Q: What does r2SCAN give for cubic antiperovskite La3AlN?
A: The phonon-limited resistivity at 300 K along the best direction in r2SCAN is 40.89 μΩ cm, the ratio of the highest to the lowest resistivity by direction in r2SCAN is 1, the phonon-limited resistivity at 77 K by Ziman's formula in r2SCAN is 7.16 μΩ cm, the rise of the phonon-limited resistivity with temperature at 300 K in r2SCAN is 0.36 % per K, the Drude lifetime of the electrons at 300 K in r2SCAN is 11.2 fs and the plasma energy in r2SCAN is 3.27 eV.

Q: What does anisotropic Eliashberg theory in PBEsol give for trigonal NaCu2S2 (sodium copper sulfide) [#164]?
A: The superconducting temperature by anisotropic Eliashberg theory is 0.0 K.

Q: What does r2SCAN+rVV10 give for orthorhombic SnWO4 (tin tungsten oxide) [#62]?
A: The magnetic moment is 0.00 μB per atom.

Q: What does r2SCAN give for tetragonal Cr3NiH4 (chromium nickel hydride) [#123] (no spin)?
A: The density is 6.55 g/cm³, the cohesive energy is 2.79 eV/atom and the states at Fermi level is 1.067 per eV per atom.

Task: estimate the r2SCAN result for hexagonal Hf-Rh-Ga compound HfRhGa [#189].
Answer: volume 16.6 Å³ per atom

Q: What does phonons at Γ and the response to a field (r2SCAN) give for ZnBe4Se5 [R3m] (temperature: 300, bands: hse06, carriers: holes, doping: 19)?
A: The static permittivity, as AMSET was given it is 7.8 and the polar phonon's effective energy is 53 meV.

Q: What does r2SCAN+rVV10 give for tetragonal Na2SnSb2 (sodium tin antimonide) [#122]?
A: The formation energy is -0.32 eV per atom.

Task: estimate the PET-OMATPES, in a cluster expansion on structures that the potential relaxed and DFT didn't result for LaNiGe2Si [I4mm] (pair: Ge Si).
Answer: ordering energy by a learned potential's cluster expansion 3 meV per atom

Measurements on LiAlSi2O6 (α spodumene, C2/c) find a formation enthalpy of -730.1 kcal/mol (298 K).
Task: estimate the r2SCAN result for monoclinic LiAlSi2O6 [#4].
Answer: formation energy -3.02 eV per atom

Q: What does r2SCAN give for cubic Nb6SnSb (niobium tin antimonide) [#200]?
A: The formation energy is -0.30 eV per atom.

Task: estimate the r2SCAN+rVV10 with independent particles and HSE06's gap result for TiOBr2 [Imm2].
Answer: electronic permittivity by independent particles 5.06, spread of the onset of absorption between polarisations 0.11 eV, limiting solar efficiency of a film 500 nm thick 6.4 % and absorption coefficient at 589 nm 0.00 per μm

Q: What does HSE06 give for Li3BeTeCl3 [R3m]?
A: The calculated band gap is 4.85 eV.

Q: What does the Wannier-Mott model (on r2SCAN's masses and permittivity) give for ZnAl2O4 spinel [#227]?
A: The radius of the exciton by the Wannier-Mott model is 6.5 Å and the binding energy of the exciton by the Wannier-Mott model is 0.346 eV.

Task: estimate the r2SCAN result for monoclinic RbNbO3 (rubidium niobium oxide) [#12].
Answer: magnetic moment 0.00 μB per atom

Q: What does at 0 K, r2SCAN give for cubic NaZrTcH6 (sodium zirconium technetium hydride) [#216]?
A: The largest clamped Pockels coefficient r is 15.73 pm/V, the largest clamped n³r is 376.0 pm/V and the clamped n³r over the permittivity along the field in the best direction is 15.85 pm/V.

Task: estimate the r2SCAN+rVV10 result for rhombohedral HfNCl [#166].
Answer: magnetic moment 0.00 μB per atom